First-principles data

At the r2SCAN+D3(BJ)-ATM level, S substituting for As in In3AlAs4 [I-42m] (1 in 16) shows an energy of substitution of 0.10 eV.

At the PBEsol level, Hg substituting for Al (site 1 of 2) in D022 TaAl3 [I4/mmm] (1 in 27) shows an energy of substitution of 1.15 eV.

According to PET-OMAD-S (machine-learned potential), Ta$_{Nb}$ (site 1 of 3) in Nb$_{3}$V$_{2}$C$_{2}$N$_{3}$ [P3m1] (on 1 of 12 sublattice sites) has an energy of substitution of -0.02 eV.

According to HSE06, P$_{N}$ (site 1 of 4) in Y$_{3}$Sc$_{5}$N$_{8}$ [C2/m] (on 1 of 16 sublattice sites) (remark: doubtful: it includes the strain energy of another functional's geometry) has an energy of substitution of 2.80 eV.

According to SevenNet-0 (machine-learned potential), Sb substituting for Sn in Pb3SnS4 [Pm] (1 in 4) (remark: doubtful: it includes the strain energy of another functional's geometry) has an energy of substitution of 0.59 eV.

According to r2SCAN, Se substituting for P (next to 6 Rh and 3 Ti) in TiRhP [P31m] (1 in 9) has an energy of substitution of 1.43 eV.

According to PET-OMAD-S (machine-learned potential), Hf$_{Sc}$ in Y$_{5}$Sc$_{4}$In$_{4}$ [P$\bar{1}$] (on 1 of 8 sublattice sites) has an energy of substitution of 0.44 eV.

According to LDA, Hf$_{V}$ in NiV$_{2}$Se$_{6}$ [C2/m] (on 1 of 6 sublattice sites) (remark: doubtful: it includes the strain energy of another functional's geometry) has an energy of substitution of -1.16 eV.

At the PBEsol level, Si substituting for Ru in RuAl2 [I4/mmm] (1 in 9) shows an energy of substitution of 3.32 eV.

According to PBEsol, N$_{O}$ (site 3 of 5) in magnesium chromate(VI) (MgCrO$_{4}$) [C2/m] (on 1 of 32 sublattice sites) has an energy of substitution of 4.80 eV.

At the PET-MAD-S 1.6 (machine-learned potential) level, Ir$_{Pd}$ in palladium diselenide (PdSe$_{2}$) [Pbca] (on 1 of 8 sublattice sites) shows an energy of substitution of 0.07 eV.

At the r2SCAN level, Al substituting for B in hR24-WB3 [R-3m] (1 in 24) shows an energy of substitution of 3.82 eV.

According to mBEEF, Cd$_{Ga}$ (site 4 of 6) in Ga$_{6}$N$_{3}$P$_{2}$As [Pm] (on 1 of 12 sublattice sites) (remark: doubtful: it includes the strain energy of another functional's geometry) has an energy of substitution of 1.91 eV.

According to PBEsol, Mn$_{Co}$ in Y$_{2}$CoNiB$_{2}$N$_{2}$ [P$\bar{4}$m2] (on 1 of 4 sublattice sites) has an energy of substitution of 0.55 eV.

At the HSE06 level, O$_{N}$ (site 2 of 4) in TaNb$_{7}$N$_{4}$ [P3m1] (on 1 of 16 sublattice sites) shows an energy of substitution of -0.04 eV.

At the r2SCAN level, Zn$_{Mg}$ (next to 7 Ag, 4 Mg and 3 Pd) in Mg$_{4}$Pd$_{2}$Ag$_{3}$ [P$\bar{3}$m1] (on 1 of 16 sublattice sites) shows an energy of substitution of 0.27 eV.

At the PBEsol level, H$_{O}$ in rhombohedral potassium niobium oxide (on 1 of 21 sublattice sites) shows an energy of substitution of 3.74 eV.

According to r2SCAN, W$_{Zn}$ in kesterite CZGS [I$\bar{4}$] (on 1 of 4 sublattice sites) has an energy of substitution of 3.30 eV.

At the PBEsol level, Sb substituting for Si (site 1 of 2) in Ti2SiMoC4 [P3m1] (1 in 6) shows an energy of substitution of 2.05 eV.

At the SG4 level, Si$_{P}$ in In$_{3}$GaPSb$_{3}$ [P1] (on 1 of 4 sublattice sites) (remark: doubtful) shows an energy of substitution of 1.03 eV.

At the r2SCAN+SOC level, Cd$_{Al}$ (next to 6 Al, 6 Cu and 2 Ni) in Ir$_{2}$NiCu$_{2}$Al$_{5}$ [Amm2] (on 1 of 20 sublattice sites) (remark: doubtful: it includes the strain energy of another functional's geometry) shows an energy of substitution of 0.85 eV.

At the PBEsol level, Bi$_{As}$ (3-fold site) in Ca$_{3}$Cu$_{2}$Mn$_{2}$As$_{4}$ [P$\bar{3}$m1] (on 1 of 12 sublattice sites) shows an energy of substitution of 1.39 eV.

At the LAK level, Ru substituting for Ge in MgGeAs2 [I-42d] (1 in 8) (remark: doubtful: it includes the strain energy of another functional's geometry) shows an energy of substitution of 0.83 eV.

At the r2SCAN level, Hf$_{Ta}$ in Ta$_{3}$Sn [Pm$\bar{3}$n] (on 1 of 24 sublattice sites) shows an energy of substitution of 0.05 eV.